Calculations on the Cu-Ca pair (Cu_i–Ca_Al) in alpha-Al2O3 (charge +1, spin 1/2, about C1 symmetry, nucleus: Ca with 6 O at 2.06 to 2.31 Å, part of the defect, 3.86 Å from the atom with the most spin) with DFT-HSE06 yield a quadrupole coupling eQVzz/h of ⁴³Ca of -4.10 MHz, a field-gradient asymmetry η of 0.17, a net spin on the atom (in its Voronoi cell) of 0.002 electrons and a net d spin on the atom (in its PAW sphere) of 0.001 electrons.